Simulation summary

Crystal  Case  Theory  Remark  ΔE_b for electron capture, q = 0 (classical, from potential energy curves along the configuration coordinate) [eV]  Marcus electron-capture barrier, q = 0 [eV]
AlN (aluminium nitride)  technetium-for-aluminum substitution, net spin 0 μB at charge 0 and 1 μB at charge -1, in a metastable form at charge -1  DFT-r2SCAN  such barriers missed their lab check, and real ones can be far lower  0.07  0.06